| crystal | case | functional | shortest adsorbate–surface Cl–Pd distance [angstrom] |
|---|---|---|---|
| HCl on clean Pd(111) | coverage 0.95 per nm², reacted: split into Cl (on Pd) and H (on Pd), 1 Cl-H bond opened | rev-vdW-DF2 | 2.40 |